Computed values

Q: What does SevenNet-l3i5 (machine-learned potential) give for CoNi₂Si₆ in Immm?
A: The formation energy is -0.42 eV per atom.

Q: What does r²SCAN give for rosiaite-type PbSb₂O₆?
A: The formation energy is -1.63 eV per atom.

Task: estimate the PET-OMAD-S (machine-learned potential) result for Cu₃Al in P2₁/m.
Answer: formation energy -0.11 eV per atom
Measurements on Cu3Al (phase not stated) find a formation enthalpy of -16.8 kcal/mol (298 K).

Task: estimate the rSCAN result for Al₃AsSb₂ in Imm2 (remark: doubtful: it includes the strain energy of another functional's geometry).
Answer: formation energy -0.38 eV per atom

Q: What does PET-OMat-S (machine-learned potential) give for In5P3As2 in I-4m2?
A: The formation energy is -0.23 eV per atom.

Task: estimate the PBE result for ordered Ge₀.₅Si₀.₅O₂ in P2₁.
Answer: formation energy -2.20 eV per atom

Q: What does PBE+D4 give for In₃AsP₂ in P4mm (remark: doubtful: it includes the strain energy of another functional's geometry)?
A: The formation energy is -0.04 eV per atom.

Q: What does PBE+D3(BJ) give for BiSb₃Se₂Te₄ in Pm?
A: The formation energy is -0.22 eV per atom.

Task: estimate the PBE+D3(BJ) result for a freestanding sheet of MoReS₄ in Pm (thickness 1 layer).
Answer: formation energy -0.62 eV per atom

Q: What does PET-OMat-S (machine-learned potential) give for AlGa3N4 in P3m1?
A: The formation energy is -0.75 eV per atom.

Task: estimate the r²SCAN result for Cs₂TiBrICl₄ in I4mm (remark: doubtful: it includes the strain energy of another functional's geometry).
Answer: formation energy -1.96 eV per atom

Task: estimate the PBEsol result for 1T-HfS₂ in P3̄m1 (remark: doubtful: it includes the strain energy of another functional's geometry).
Answer: formation energy -1.69 eV per atom